Calculated properties

compound, symmetry, system, method, remark, result
amorphous Al2O3 with 7.2 F atoms/nm², -, "B atom (bonded to 3 Cl, and to O of the surface) of intact adsorbed BCl3, coverage 0.90 per nm²", r²SCAN on r²SCAN+rVV10 geometries, "one small patch, and a learned potential made the glass; the surface is metastable, as it has a lower form; partly dissociated, with a bond stretched by over 18%; at best metastable, as a reacted form is lower; a bond of the surface opens", "net Bader charge of the boron atom in the ground state 2.12 e; final-state Bader charge of B, including the core-hole charge 1.03 e; Bader electrons gained by the adsorbate upon core-hole creation (overestimates the charge transfer) 0.43"
gallium nitride, P63mc, "substitutional B on the Ga site at the (11-20) prismatic stacking fault, with a shift of 1/2[1-101], charge 0", r²SCAN, -, "QTAIM charge of B in the site adjacent to the fault plane 2.17 e; dNN(B), site closest to fault plane 1.634 Å; Bader charge on B in the bulk-like region far from the fault 2.19 e; dNN(B) far from the fault 1.662 Å; relaxation volume at a bulk-like site far from the fault plane -13.3 Å3"
Ti2AlC, P63/mmc, "B trapped at a vacancy of Ti, B next to 3 C", r²SCAN, -, Bader charge on B 1.51 e; Bader atomic volume of boron 4.5 Å3
β-Si3N4 (0001) facet functionalized with NH2 at 6.0/nm² and NH at 6.0/nm², -, "B atom (bonded to 3 F, and to N of the surface) of intact adsorbed BF3, coverage 0.67 per nm²", r²SCAN on r²SCAN+rVV10 geometries, -, "net Bader charge of the boron atom in the ground state 2.43 e; final-state Bader charge of B, including the core-hole charge 2.15 e; Bader electrons gained by the adsorbate upon core-hole creation (overestimates the charge transfer) 0.56"
cobalt aluminide, Pm-3m, "B_i, most stable site, B next to 2 Co and 4 Al", r²SCAN, "run without spin, though r2SCAN would give the crystal moments", Bader charge on B -1.36 e; Bader atomic volume of boron 11.0 Å3
silicon, Fd-3m, "substitutional B on the Si site at the (111) extrinsic stacking fault, charge 0, with its carrier, as in a heavily doped crystal", r²SCAN (VASP), -, QTAIM charge of B in the site adjacent to the fault plane -1.2 e; d_min(B–Si) at the site closest to the fault plane 2.075 Å; off-center displacement of B at the site closest to the fault plane 0.01 Å; Bader charge on B in the bulk-like region far from the fault -1.2 e; smallest boron–silicon separation well away from the fault 2.078 Å; B off-site displacement (far from the fault plane) 0.00 Å
alpha-quartz SiO2, P3221, "B on Si's site next to interstitial Li, charge 0, atom: B with 4 O at 1.44 to 1.52 Å and 1 Li at 2.42 Å, part of the defect", r²SCAN, -, net Bader charge on B in the ground state 2.42 e
gaseous boron tribromide (BBr3), -, "B atom (bonded to 3 Br), isolated molecule", r²SCAN on r²SCAN+rVV10 geometries, -, "net Bader charge of the boron atom in the ground state 1.73 e; final-state Bader charge of B, including the core-hole charge 0.07 e"
tantalum carbide, Fm-3m, "B bound to the C vacancy, B next to 6 Ta", r²SCAN, -, Bader charge on B -1.68 e; Bader atomic volume of boron 11.3 Å3
sinoite (disilicon dinitride oxide), -, "B_Si–V_O pair, charge +1, atom: B with 3 N at 1.47 to 1.48 Å, part of the defect", r²SCAN, the vacancy's electrons may be shared out unevenly, net Bader charge on B in the ground state 2.22 e
bare RuAl (110) substrate, -, "B atom (bonded to 3 H, and to 2 Ru and Al of the surface) of intact adsorbed BH3, coverage 1.00 per nm²", r²SCAN on r²SCAN+rVV10 geometries, "partly dissociated, with a bond stretched by over 18%", "net Bader charge of the boron atom in the ground state 0.84 e; final-state Bader charge of B, including the core-hole charge -0.56 e; Bader electrons gained by the adsorbate upon core-hole creation (overestimates the charge transfer) 1.11"
wurtzite AlN, P63mc, "B on Al's site next to interstitial H, charge -1, atom: B with 1 H at 1.22 Å and 3 N at 1.63 to 1.64 Å, part of the defect", r²SCAN, -, net Bader charge on B in the ground state 2.08 e